Simulation summary

Within PBEsol on r²SCAN geometries, an added Ni atom in a-Al3O3N (charge q = +2, E_F − E_VBM = E_g/2, mean of the per-cell minimum-energy sites) (remark: not checked against measurements; a learned potential made the glass; the glass settled further in some cells) is found to have an E_sol (ref. bulk Ni) of 2.56 eV and a solution energy relative to an isolated Ni atom of -2.90 eV.
The oxygen-germanium pair (O_i–Ge_Zr) in baddeleyite (ZrO2) (charge +1, spin 1/2, about C1 symmetry, nucleus: O with 1 Ge at 1.86 Å and 2 Zr at 2.08 to 2.19 Å, 3.33 Å from the atom with the most spin) was studied in HSE06 hybrid DFT, where its isotropic part of the ¹⁷O hyperfine tensor equals -9.50 MHz, its ¹⁷O dipolar hyperfine coupling T (A∥ = a_iso + 2T) equals -7.03 MHz, its ¹⁷O quadrupolar coupling constant C_Q equals -4.15 MHz, its quadrupole asymmetry parameter equals 0.14, its site spin magnetisation (Voronoi-cell integration) equals 0.038 electrons and its net s-electron spin within the atom's projector augmented-wave sphere equals 0.001 electrons.
Within RPBE, interfacial S replacing Sc in the CSL-matched Al3Sc(111)/AlN(000-1) interface with N-terminated wurtzite AlN (one impurity atom per 1.16 nm², near-coincidence match of 4:13 surface cells, in-plane rotation 13.9°, misfit accommodated by straining AlN 3.2% and 3.2%) (remark: the same calculation in r2SCAN missed its lab check; an idealized interface, with no sites tried inside the AlN; the conductor would break within itself first; the fracture surfaces are metastable; includes a transfer of charge that parted faces wouldn't have) is found to have a ΔW_sep per solute atom (Rice-Wang), solute on the AlN fracture surface, negative for embrittlement of 0.12 eV.
the elementary step AlH3Cl* + RuCl3* → RuHCl3* + AlH2Cl* on Al/Ru-terminated RuAl(110) was studied in r²SCAN+rVV10//rev-vdW-DF2 (remark: the same calculation in rev-vdW-DF2 missed its lab check; the path may rise further; only an estimate, as no saddle converged; the slab's lower magnetic state isn't used), where its activation energy relative to the separately adsorbed reactants equals 0.26 eV.